Simulation summary

formula & symmetry & method & remark & top optical phonon [cm⁻¹] \\
\hline
monoclinic Hf$_{2}$TaS$_{4}$Se$_{2}$ & C2/m & rVV10 & without LO-TO splitting & 333 \\